O at the Σ = 9 (221)[1-10] symmetric tilt grain boundary in bcc W, number of solute atoms per unit GB area = 1.11 nm⁻² | PBEsol (remark: the same calculation in r2SCAN missed its lab check) | minimum segregation energy over all sites, relative to the most stable bulk W site (negative if bound) -3.47 eV